First-principles data

| Compound | Symmetry | System | Functional | Remark | Density of states within about 0.2 eV of the Fermi energy [states/eV per atom] |
|---|---|---|---|---|---|
| NiCu4 | I4/m | (110) surface, 4.0 Å film | r2SCAN+rVV10 | doubtful | 0.551 |